Simulation summary

Q: What does r²SCAN + spin-orbit coupling give for CaRhIn4 [Pmma] (r2SCAN structure, axes b < c < a)?
A: The product ρλ of resistivity and mean free path (constant mean free path, along a) is 43.7 ×10⁻¹⁶ Ω m², the product ρλ of resistivity and mean free path (constant mean free path, along b) is 20.2 ×10⁻¹⁶ Ω m², the product ρλ of resistivity and mean free path (constant mean free path, along c) is 36.2 ×10⁻¹⁶ Ω m² and the product ρλ of resistivity and mean free path (constant mean free path, from the conductivity's mean over directions) is 30.0 ×10⁻¹⁶ Ω m².

Task: estimate the LAK result for anti-NiAs-type NbN (r2SCAN lattice parameters and atomic positions).
Answer: product ρλ of resistivity and mean free path (constant mean free path, along a) 31.5 ×10⁻¹⁶ Ω m², product ρλ of resistivity and mean free path (constant mean free path, along c) 22.4 ×10⁻¹⁶ Ω m² and product ρλ of resistivity and mean free path (constant mean free path, from the conductivity's mean over directions) 27.7 ×10⁻¹⁶ Ω m²